How well do first-principles methods describe Lu2Co17 (P63/mmc)?

Net moment. Calculations give 1.502 μB/atom with r2SCAN. Measurements give 1.44 μB (saturation moment per atom) and 1.45 μB (saturation moment per atom, Th2Ni17 type, 4.2 K).

Density. Calculations give 9.61 g/cm³ with r2SCAN. Measurements give 9.29 g/cm³ (Th2Ni17 type, X-ray density) and 9.41 g/cm³ (Th2Ni17 type).